compound, symmetry, case, theory, remark, result
tetragonal ordered In0.4Al0.6P0.2As0.8, "I-4m2, No. 119", -, TASK, -, electron band mass 0.18 m₀
tetragonal Ba2F2ClBr, "P4mm, No. 99", -, HSE06, -, computed direct band gap 6.446 eV
tetragonal Ag2Cu, "P4/mmm, No. 123", -, r²SCAN, -, c-axis resistivity scaling figure of merit (ρ_0λ) 8.866 10⁻¹⁶ Ω m²
rhombohedral CsRbSn2O3, "R-3m, No. 166", 6 GPa, HSE06, -, computed energy band gap 1.23 eV
orthorhombic Rh2Ru, "Immm, No. 71", -, r2SCAN+rVV10, doubtful: it includes the strain energy of another functional's geometry, formation energy per atom 0.01 eV per atom
trigonal ScLiS2, "P3m1, No. 156", -, PET-MAD-S 1.6 (machine-learned potential), -, lowest optical phonon frequency at Γ (imaginary shown as negative) 170.5 cm^-1
InGaB2N4, I-42m, -, HSE06, -, computed direct band gap 3.333 eV
tetragonal In4CN2O, "I-42m, No. 121", -, r²SCAN, without LO-TO splitting, highest-frequency Γ mode without LO–TO splitting 646 cm^-1
tetragonal ordered Ge0.5Si0.5HfSb, "P-4m2, No. 115", -, WC, -, density of states within about 0.2 eV of the Fermi energy 0.340 states/eV per atom
orthorhombic PtNi3Al4, "Cmmm, No. 65", -, r²SCAN, -, mean atomic volume 12.4 Å³ per atom
Mo4Cu, I4/m, -, r²SCAN, -, bulk resistivity at room temperature 38.4 μΩ·cm
rock salt InAs, "Fm-3m, No. 225", uniaxial strain ∥ [110]: -3%, optB88-vdW, -, density of states within about 0.2 eV of the Fermi energy 0.607 states/eV per atom; avg. Fermi velocity v_F 7.836 10⁵ m/s; longitudinal stress in uniaxial tension (+) or compression (−) -1.920 GPa
monoclinic InGaAlPTe3, "Cm, No. 8", -, r2SCANh, -, mixing energy relative to Ga2AlPTe3 and In2AlPTe3 in the Cm structure -2.452 meV/atom
triclinic ordered CsSbS0.5Se1.5, "P1, No. 1", -, HSE06, -, mass per unit volume 3.928 g/cm³; ⟨d_NN⟩ 2.792 Å; lattice parameter a 7.152 Å; unit cell dimension b 7.230 Å; cell parameter along the c axis 7.356 Å; average bond length from Cs to its 6 closest atoms 3.696 Å
monoclinic Au2ZnSnS3Te, "Cm, No. 8", -, PET-MAD-S 1.6 (machine-learned potential), without LO-TO splitting, highest-frequency Γ mode without LO–TO splitting 332 cm^-1
orthorhombic ordered Ga1.5Al0.5NSb, "Cmm2, No. 35", -, PET-OMat-S (machine-learned potential), -, mean atomic volume 19.2 Å³ per atom
trigonal TiMoSSe3, "P3m1, No. 156", under biaxial strain of -0.8% in the (0001) plane, vdW-DF3-opt2, -, computed energy band gap 0.00 eV
monoclinic OsRuSe4, "P2_1/c, No. 14", -, LDA, -, density of states within about 0.4 eV of the Fermi energy 0.406 states/eV per atom
rhombohedral Lu3MoO6, "R-3, No. 148", -, r²SCAN, doubtful: it includes the strain energy of another functional's geometry, formation energy per atom -3.26 eV per atom
Sc4Al3N7, R3m, -, HSE06, -, mean atomic volume 10.0 Å³ per atom
tetragonal Mn2AlSi, "P4/mmm, No. 123", -, r²SCAN, "doubtful: the cells may be in different spin or electronic states, so their differences needn't come from the stated change", lowest optical phonon frequency at Γ (imaginary shown as negative) 198.6 cm^-1
tetragonal V3AuCu, "I4mm, No. 107", -, MS-B86bl, -, mean atomic volume 13.7 Å³ per atom
SrRu2S4O2, C2, -, PBEsol, -, mean atomic volume 18.2 Å³ per atom
trigonal WVC2, "P31m, No. 157", -, r²SCAN, -, mass per unit volume 10.25 g/cm³; ⟨d_NN⟩ 2.022 Å; lattice parameter a 5.096 Å; cell parameter along the c axis 5.593 Å; first-shell ⟨d⟩ at the V site 2.060 Å
tetragonal ordered Hg0.5Mg0.5Se0.75Te0.25, "P-4m2, No. 115", "+1.6% biaxial strain in (100), no Poisson relaxation", r²SCAN, without LO-TO splitting, highest-frequency Γ mode without LO–TO splitting 286 cm^-1
Hf2TiSiO8, I-4m2, -, PBEsol, -, maximum zone-centre vibrational frequency of the computational cell 962.3 cm^-1; mixing energy relative to HfSiO4 and HfTiO4 in the I41/amd structure 9.638 meV/atom
orthorhombic TiNbGaAl, "Pmmm, No. 47", -, r²SCAN, -, d_max from Al to its first coordination shell 2.861 Å
tetragonal CaAgIn, "I4/mmm, No. 139", -, WC, doubtful: it includes the strain energy of another functional's geometry, formation energy per atom -0.37 eV per atom
trigonal ordered CdBeS0.5Te1.5, "P3m1, No. 156", -, vdW-DF3-opt1, -, computed direct band gap 0.454 eV
tetragonal Na2Bi2O2SSe, "P4mm, No. 99", uniaxial strain ∥ [001]: +1.5%, r2SCAN+D4, without LO-TO splitting, highest-frequency Γ mode without LO–TO splitting 454 cm^-1
monoclinic LuHOSe, "P2_1/m, No. 11", -, PBEsol, -, formation energy per atom -1.96 eV per atom
Ti3Al2, R-3m, -, HSE06, doubtful: it includes the strain energy of another functional's geometry, formation energy per atom -0.39 eV per atom